Computed values

Q: What does HSE06 give for ordered Mg0.25Zn0.5Hg0.25Te in I-4, tetragonal?
A: The formation energy is -0.63 eV per atom.

Q: What does r²SCAN+rVV10 give for a free-standing 2D crystal of Hf2 S4 Se2 Zr1 in Cm, monoclinic (1 layer thick) (remark: doubtful)?
A: The electron effective mass is 0.43 electron masses.

Q: What does PBEsol give for a neutral platinum monovacancy (VPt) (site 2 of 3) in Pt3 Sr1 in R-3m, rhombohedral (36-site supercell, μ_Sr at the Sr-rich limit)?
A: The formation energy is -0.14 eV.

Task: estimate the PET-OMat-S+D3(BJ) (machine-learned potential) result for Cl2 S1 Sr2 in C2/m, monoclinic.
Answer: volume 29.3 Å³ per atom

Q: What does PBEsol give for Pd5 V1 in Cmmm, orthorhombic?
A: The density of states within about 0.2 eV of the Fermi level is 1.036 states/eV per atom, the spin polarisation near the Fermi level is 25.53 %, the shear modulus (Hill average) is 80.34 GPa, the Young's modulus (Hill average) is 213.7 GPa, the largest spin moment on one atom is 0.567 μB and the Poisson's ratio (Hill average) is 0.330.

Q: What does LDA give for a (100) film of Pt2AgZn2 (about 7 Å thick (on the ordered crystal's own axes), with Pd for the outermost Pt)?
A: The density of states within about 0.2 eV of the Fermi level is 0.338 states/eV per atom.

Q: What does PBEsol give for As2 Ga2 In1 Sb1(100) surface in Imm2, orthorhombic (8.4 Å thick layer)?
A: The ionization energy is 4.76 eV.

Q: What does N12 give for Ir1 La2 Ni1 Ru2 in C2/m, monoclinic?
A: The volume is 17.9 Å³ per atom.

Task: estimate the rev-vdW-DF2 result for Br1 H1 Hf1 S1 in R3m, rhombohedral.
Answer: formation energy -1.37 eV per atom

Task: estimate the HSE06 result for a neutral hydrogen interstitial (H_i) in Ga2 In1 P3 in P-4m2, tetragonal (24-site supercell) (remark: doubtful: a missing or small moment may come from starting with too little spin, or none).
Answer: theoretical widest gap near the Fermi level 1.099 eV

Task: estimate the r²SCAN+rVV10 result for Ir1 Sc5 Zn4 in P4/mmm, tetragonal.
Answer: formation energy -0.57 eV per atom

Task: estimate the TM result for arsenic substituting for nitrogen (AsN) (site 8 of 8) in ordered In0.5Ga0.5N in Cm, monoclinic (sublattice concentration 1/16) (remark: doubtful: it includes the strain energy of another functional's geometry).
Answer: substitution energy 1.70 eV

Task: estimate the WC result for a neutral Fe-on-Rh antisite in FeRh2Al3 in P4/mmm (24-atom cell, from the pure elements) (remark: doubtful: it includes the strain energy of another functional's geometry).
Answer: formation energy 1.82 eV

Q: What does AM05 give for chlorine substituting for selenium (ClSe) (next to 3 Ba and 3 La) in Ba1 La2 Se3 in P-3m1, trigonal (sublattice concentration 1/12)?
A: The density of states within about 0.4 eV of the Fermi level is 0.497 states/eV per atom.

Q: What does MACE-MPA-0 (machine-learned potential) give for InGa2BNP3 in P1?
A: The formation energy is -0.15 eV per atom.

Q: What does r²SCAN+SOC give for titanium substituting for zirconium (TiZr) in Pd9 Zn1 Zr2 in P4/mmm, tetragonal (sublattice concentration 1/4)?
A: The density of states within about 0.4 eV of the Fermi level is 0.485 states/eV per atom.